With r2SCAN-D4/SMD//B3LYP-D4 with no outer waters, we obtain for the aqueous conversion of [Ce(C10H12N2O8)(H2O)2]⁻ (distorted dodecahedral, doublet, ligand bound by 2 amine N and 4 carboxyl O) to [Ce(C10H12N2O8)]⁻ (octahedral, doublet, ligand bound by 2 amine N and 4 carboxyl O) (balanced by liquid water; ligand, in any protonation state: ethylenediaminetetraacetate) (remark: not checked against measurements; Ce's f orbital was held fixed, which can move it by several kJ/mol) a standard Gibbs energy change at 25 °C of 7.7 kJ/mol.